K2NiF4-type Rb2MgF4, +3% uniaxial strain along [100], other dimensions held by DFT-PBEsol (remark: without LO-TO splitting) → highest zone-center phonon frequency 424 cm-1
MgHgZn2S4 (No. 115) by DFT-PBEsol (remark: without LO-TO splitting) → highest zone-center phonon frequency 379 cm-1